Computed values

When a Zn(Si) center in 4H-carborundum (4H polytype, charge -2, on the Si site with 4 C at 1.89 to 1.90 Å, atom: C with 3 Si at 1.82 Å and 1 Zn at 2.03 Å, 2.0 Å from the defect) is calculated with PBEsol ΔSCF on r2SCAN geometries (remark: such values missed their lab check), the carbon 1s core-electron binding energy minus its value at the same site in the defect-free lattice is -1.67 eV and the C 1s core-level shift with respect to the site-averaged pristine bulk value is -1.65 eV. We ran ωB97M-V//ωB97X-D3(BJ) on the bimolecular gas-phase exchange WCl5 + SiH2I2 → WCl4I + SiH2ClI and found that its quantum tunnelling correction factor at 100 °C from the Eckart model for the highest transition state is 1, its quantum tunnelling correction factor at 200 °C from the Eckart model for the highest transition state is 1, its quantum tunnelling correction factor at 300 °C from the Eckart model for the highest transition state is 1 and its quantum tunnelling correction factor at 400 °C from the Eckart model for the highest transition state is 1.